## B2 nickel monoaluminide in Pm-3m, cubic, Sn_Ni, on 1 of 16 sublattice sites
LDA results
density of states within about 0.4 eV of the Fermi energy: 0.362 states/eV per atom

## Rh2CaGe2 (100) surface in I4/mmm, tetragonal, 4.1 Å thick
r2SCAN+rVV10 results
density of states within about 0.2 eV of the Fermi energy: 0.634 states/eV per atom